Computed values

RbCaI3 (space group Pnma) by HSE06 hybrid DFT -> calculated smallest valence-to-conduction band separation at the same k-point 4.64 eV